## Sr2CuAl7 in P-4m2
r²SCAN results
nearest-neighbour Al–Al distance: 2.59 Å
minimum copper–aluminum bond distance d_min: 2.59 Å
minimum strontium–aluminum bond distance d_min: 3.34 Å

## TiNbZn4 in Pmmm
r²SCAN results
nearest-neighbour Zn–Zn distance: 2.42 Å
minimum titanium–zinc bond distance d_min: 2.84 Å
minimum niobium–zinc bond distance d_min: 2.85 Å

## MnTeSe4 in C2/m
r²SCAN+rVV10 results
minimum manganese–selenium bond distance d_min: 2.52 Å
minimum tellurium–selenium bond distance d_min: 2.77 Å

## tetragonal K2TlGaO4 (potassium thallium gallium oxide) in I-4
r²SCAN results
minimum gallium–oxygen bond distance d_min: 1.86 Å
minimum thallium–oxygen bond distance d_min: 2.15 Å
minimum potassium–oxygen bond distance d_min: 2.62 Å

## Cu2PdCl4 in I4/m
r²SCAN results
minimum copper–chlorine bond distance d_min: 2.31 Å
minimum palladium–chlorine bond distance d_min: 2.35 Å

## NiTi3Sn2(PO4)6 in R3
r²SCAN+U results
minimum phosphorus–oxygen bond distance d_min: 1.50 Å
minimum titanium–oxygen bond distance d_min: 1.84 Å
minimum nickel–oxygen bond distance d_min: 1.99 Å
minimum tin–oxygen bond distance d_min: 2.18 Å

## triclinic Rb6TcF12 (rubidium technetium fluoride) in P-1
r²SCAN results
minimum technetium–fluorine bond distance d_min: 1.86 Å
minimum rubidium–fluorine bond distance d_min: 2.62 Å

## orthorhombic Ta-V-Ru compound Ta6V5Ru in Immm
r²SCAN results
minimum tantalum–vanadium bond distance d_min: 2.72 Å
minimum tantalum–ruthenium bond distance d_min: 2.73 Å

## Sm2US5 in Pnma
r²SCAN results
minimum uranium–sulfur bond distance d_min: 2.65 Å
minimum samarium–sulfur bond distance d_min: 2.86 Å

## Ti2VPd in P42/mmc
r²SCAN results
nearest-neighbour Ti–Ti distance: 2.45 Å
nearest-neighbour V–V distance: 2.47 Å
minimum titanium–palladium bond distance d_min: 2.76 Å

## tetragonal Ti-In compound Ti2In5 in P4/mbm
r²SCAN results
minimum titanium–indium bond distance d_min: 2.96 Å

## monoclinic Rb5KBr6 (rubidium potassium bromide) in C2/m
r²SCAN+rVV10 results
minimum potassium–bromine bond distance d_min: 3.33 Å
minimum rubidium–bromine bond distance d_min: 3.40 Å

## triclinic SrSb6S8I4 in P-1
r²SCAN+rVV10 results
minimum antimony–sulfur bond distance d_min: 2.46 Å
minimum antimony–iodine bond distance d_min: 2.94 Å
minimum strontium–sulfur bond distance d_min: 3.00 Å

## monoclinic In-Sn-Bi compound In4Sn2Bi5 in C2/m
r²SCAN+rVV10 results
minimum indium–tin bond distance d_min: 2.92 Å
minimum indium–bismuth bond distance d_min: 3.07 Å

## monoclinic C16H13N3S2 in P21
r²SCAN+rVV10 results
minimum hydrogen–nitrogen bond distance d_min: 1.02 Å
minimum carbon–hydrogen bond distance d_min: 1.08 Å
minimum carbon–nitrogen bond distance d_min: 1.29 Å
nearest-neighbour C–C distance: 1.38 Å
minimum carbon–sulfur bond distance d_min: 1.73 Å

## CaLaPdGe2 in C2/m
r²SCAN results
nearest-neighbour Ge–Ge distance: 2.46 Å
minimum palladium–germanium bond distance d_min: 2.54 Å
minimum calcium–palladium bond distance d_min: 3.11 Å
minimum lanthanum–germanium bond distance d_min: 3.16 Å